Simulation summary

At the PET-OMat-S+D3(BJ) (machine-learned potential) level, MgZn5O6 (space group P3m1) (+3% uniaxial strain along [1-100]) shows an E_strain of 4.007 meV/atom and an axial stress under uniaxial loading (tensile positive) of 3.587 GPa.

At the EAM (force field) level, tetragonal Fe4CoPt5 (space group P4/mmm, #123) (-2.25% [100] uniaxial strain, lateral dimensions fixed) shows an E_strain of 6.738 meV/atom and an axial stress under uniaxial loading (tensile positive) of -7.557 GPa.

According to DFT-PBE, ZrMoN2 (space group P-3m1) (+0.5% biaxial strain in the (0001) plane) has an E_strain of 0.881 meV/atom and a ⟨σ∥⟩ (tension positive) of 2.473 GPa.

According to PET-OMat-S (machine-learned potential), monoclinic Fe2Ga3Al3 (space group P2/m, #10) (ε_biax = +1% in the (001) plane) has an E_strain of 1.854 meV/atom and a ⟨σ∥⟩ (tension positive) of 1.849 GPa.

According to EAM (force field), orthorhombic Fe3Co4Ni5 (space group Pmm2, #25) (+1.8% shear, axes [001] and [010]) has an E_strain of 1.191 meV/atom and a shear stress of 1.935 GPa.

At the GFN1-xTB (tight binding) level, tetragonal ZnGa6SiN8 (space group P-42m, #111) (+2.4% shear, axes [110] and [001]) shows an E_strain of 1.361 meV/atom and a shear stress of 1.424 GPa.

At the PBE+D3(BJ) level, monoclinic SnSiO4 (space group P2, #3) (ε_biax = +0.8% in the (100) plane) shows an E_strain of 0.330 meV/atom and a ⟨σ∥⟩ (tension positive) of 0.490 GPa.

According to DFT (LDA), rhombohedral CaCdF4 (space group R-3m, #166) (ε_biax = +1.5% in the (10-10) plane) has an E_strain of 2.750 meV/atom and a ⟨σ∥⟩ (tension positive) of 2.352 GPa.

At the DFT-PBEsol level, Hg4Zn4S5Se3 (space group Cm) (+2% uniaxial strain along [100]) shows an E_strain of 1.865 meV/atom and an axial stress under uniaxial loading (tensile positive) of 1.318 GPa.

At the DFT (r2SCAN) level, an isolated sheet of TiSn2S3Se3 (uniaxial strain εxx = +0.5%, x ∥ shortest lattice vector) shows an E_strain of 0.146 meV/atom and an in-plane uniaxial stress (+ tensile, − compressive) of 0.296 N/m.

At the MACE-MPA-0 (machine-learned potential) level, In3AsSb2 (space group I-4m2) (+1.5% biaxial strain in the (100) plane, other dimensions held) shows an E_strain of 4.702 meV/atom and a ⟨σ∥⟩ (tension positive) of 1.440 GPa.

According to PET-MAD-S 1.6 (machine-learned potential), orthorhombic SnSi3C2Ge2 (space group Pmm2, #25) (ε_biax = -2.4% in the (100) plane) (remark: doubtful: it relaxed to a cell whose proportions differ from the given one's by over 8%) has an E_strain of 12.45 meV/atom and a ⟨σ∥⟩ (tension positive) of -4.718 GPa.

According to rigid-ion Morse (force field), tetragonal Ba2TiSnO6 (space group P4mm, #99) ((001) in-plane biaxial strain of +1%, no out-of-plane cell relaxation) (remark: doubtful) has an E_strain of 2.942 meV/atom and a ⟨σ∥⟩ (tension positive) of 3.421 GPa.

At the DFT (LDA) level, trigonal HgZnS2 (space group P3m1, #156) (ε_biax = -3% in the (0001) plane) shows an E_strain of 14.17 meV/atom and a ⟨σ∥⟩ (tension positive) of -3.484 GPa.

According to DFT-PBE, monoclinic Bi4PO4Cl (space group C2/m, #12) (ε_biax = -1% in the (001) plane) has an E_strain of 1.726 meV/atom and a ⟨σ∥⟩ (tension positive) of -1.274 GPa.

According to DFT-PBE, orthorhombic SrI2 (space group Pnma, #62) (uniaxial strain ε = -0.75% along [100]) has an E_strain of 0.147 meV/atom and an axial stress under uniaxial loading (tensile positive) of -0.126 GPa.

According to DFT-PBEsol, Nb4AsP3 (space group C2) (-1% biaxial strain in the (010) plane) has an E_strain of 4.030 meV/atom and a ⟨σ∥⟩ (tension positive) of -3.789 GPa.

At the DFT-PBEsol level, monoclinic NbTi3O8 (space group C2/m, #12) (ε_biax = -3% in the (001) plane) shows an E_strain of 17.81 meV/atom and a ⟨σ∥⟩ (tension positive) of -8.709 GPa.

At the PBE+D3(BJ) level, trigonal CdZnSSe (space group P3m1, #156) (+2.25% shear, axes [0001] and [11-20]) shows an E_strain of 0.625 meV/atom and a shear stress of 0.345 GPa.

At the PET-OMat-S (machine-learned potential) level, ZrGa2-type TiAl2 (uniaxial strain ε = +0.75% along [001]) shows an E_strain of 0.400 meV/atom and an axial stress under uniaxial loading (tensile positive) of 1.063 GPa.

According to GFN1-xTB (tight binding), hexagonal SnGe3 (space group P-6m2, #187) (ε_biax = -1% in the (0001) plane) has an E_strain of 1.862 meV/atom and a ⟨σ∥⟩ (tension positive) of -1.076 GPa.

According to DFT-PBEsol, tetragonal perovskite BaTiO3 (uniaxial strain ε = -2% along [100]) has an E_strain of 3.827 meV/atom and an axial stress under uniaxial loading (tensile positive) of -4.839 GPa.

According to PET-OMat-S (machine-learned potential), tetragonal Pt3Fe (space group P4/mmm, #123) (uniaxial strain ε = -0.8% along [100]) has an E_strain of 0.424 meV/atom and an axial stress under uniaxial loading (tensile positive) of -1.142 GPa.

According to MACE-MPA-0 (machine-learned potential), monoclinic TaWCSi (space group C2/m, #12) (ε_biax = -1.2% in the (001) plane) has an E_strain of 4.980 meV/atom and a ⟨σ∥⟩ (tension positive) of -5.211 GPa.

At the DFT-PBE level, rock-salt LaP (space group Fm-3m) (+3% biaxial strain in the (001) plane, other dimensions held) shows an E_strain of 26.37 meV/atom and a ⟨σ∥⟩ (tension positive) of 4.697 GPa.

At the DFT-PBEsol level, an isolated sheet of MoS2 (uniaxial strain of -0.8% in the sheet plane, transverse to the shortest primitive vector) shows an E_strain of 0.857 meV/atom and an in-plane uniaxial stress (+ tensile, − compressive) of -1.096 N/m.

According to SevenNet-l3i5 (machine-learned potential), rhombohedral Mg5Zn2O7 (space group R-3m, #166) (+4.5% [11-20] uniaxial strain, lateral dimensions fixed) has an E_strain of 16.21 meV/atom and an axial stress under uniaxial loading (tensile positive) of 11.48 GPa.

At the PET-OMat-S (machine-learned potential) level, monoclinic InGa3O6 (space group Cm, #8) (uniaxial strain ε = +0.8% along [001]) shows an E_strain of 0.529 meV/atom and an axial stress under uniaxial loading (tensile positive) of 1.682 GPa.

At the DFT-PBE level, VSbO5 (space group Amm2) (+2.25% shear strain between [001] and [010]) shows an E_strain of 0.118 meV/atom and a shear stress of 0.447 GPa.

According to DFT-PBEsol, 2H-CuGaO2 (space group P63/mmc) (+3% biaxial strain in the (0001) plane, other dimensions held) has an E_strain of 19.61 meV/atom and a ⟨σ∥⟩ (tension positive) of 8.829 GPa.

At the GFN1-xTB (tight binding) level, monoclinic NiCu7 (space group C2/m, #12) (ε_biax = +1.2% in the (001) plane) shows an E_strain of 1.514 meV/atom and a ⟨σ∥⟩ (tension positive) of 1.110 GPa.

At the SevenNet-0 (machine-learned potential) level, rhombohedral Tl3SbS3 (space group R3m, #160) (+4.5% shear, axes [0001] and [1-100]) shows an E_strain of 0.434 meV/atom and a shear stress of 0.107 GPa.